Computed values

amorphous phase of As₂Se₃, reaction As-Se + H2 → As-H + H-Se of one molecule with one As-Se bond, at one 2.52 Å bond picked for a low product, with the attacked As bonded to 3 Se, and the leaving Se to 2 As at an angle of 87° to the bond, in the product / r2SCAN+rVV10 (remark: a learned potential made the glass) / Bader atomic charge Q of the attacked arsenic centre: 0.56 e / Bader charge of the leaving selenium: -0.18 e / AIM charge on the attacking hydrogen atom from the reactant molecule: -0.20 e / atoms-in-molecules (AIM) net charge of the transferred hydrogen: -0.01 e